DFT results

r2SCAN+rVV10 gives C13H16S5 in P2_1 a mean Bader charge (C) of -0.11 e, a mean Bader charge (H) of 0.02 e and a mean Bader charge (S) of 0.24 e. r2SCAN predicts that Ti4Nb2Mo in P-1 has a states at the Fermi level per eV per atom of its element (Ti 3d) of 1.18, a states at the Fermi level per eV per atom of its element (Nb 4d) of 0.87 and a states at the Fermi level per eV per atom of its element (Mo 4d) of 0.55.